Crystal & Symmetry & System & Theory & Result \\
\hline
ScInGaN3 & P3m1 & +1.5% uniaxial strain along [1-100] & PET-MAD-S 1.6 (machine-learned potential) & E_strained − E_unstrained 1.609 meV per atom; uniaxial stress (+ tensile, − compressive) 2.566 GPa \\
GeSi3C3Sn & Cm, #8 & +0.75% equibiaxial strain in (001) & PET-OMAD-S (machine-learned potential) & E_strained − E_unstrained 1.287 meV per atom; avg. in-plane stress (+ = tension) 2.006 GPa \\